According to r2SCAN meta-GGA, an O atom (neighbours Ga at 1.84 Å (which has 4 O), In at 2.12 Å (5 O), In at 2.16 Å (5 O); 3.27 Å from the defect) at an O vacancy holding one H (charge -1; as H on metal; the missing O was bonded to 3 In and 1 Ga; nearest metals Ga at 1.5 Å, Zn at 1.9 Å, Ga at 2.2 Å, Zn at 3.2 Å and Ga at 3.3 Å) in InGaZnO4 with an amorphous structure (remark: such values missed their lab check; a learned potential made the glass; metals trap two of the electrons, and in HSE06 such forms are almost never as stable as charge +1) has a ¹⁷O C_Q of 5.13 MHz and an asymmetry parameter η of the electric field gradient tensor of 0.32.